DFT results

Hf8C4ON3 (R-3m) by DFT-r2SCAN -> formation energy from the elements -1.6 eV atom⁻¹